Computed values

Compound, System, Functional, Remark, "Change in ideal work of separation per segregant atom, Rice-Wang thermodynamic model, segregant on the Rh fracture surface (negative if embrittling) [eV]"
N at the coincidence interface between Rh(111) and N-terminated TiN(111), "areal solute density 1/1.00 nm⁻², commensurate 16:13 surface cells, θ = 13.9°, ε(TiN) = -0.4%, -0.4%", RPBE, "the same calculation in r2SCAN missed its lab check; an idealized interface, with no sites tried inside the TiN", -1.65